Calculated properties

crystal & space group & method & result \\
\hline
S2 Si1 & #15 & HSE06 & theoretical direct gap E$_{g}$^dir 4.37 eV \\
magnesium hafnium tantalum oxide Mg$_{3}$HfTa$_{6}$O$_{20}$ & #65 & HSE06 & theoretical direct gap E$_{g}$^dir 4.58 eV; calculated density 7.97 g/cm³; energy above the convex hull of competing phases 17 meV per atom \\
W2SiO6 & P21/c & r²SCAN+U & theoretical direct gap E$_{g}$^dir 1.60 eV \\
O9 Sr8 & #15 & HSE06 & theoretical direct gap E$_{g}$^dir 4.91 eV \\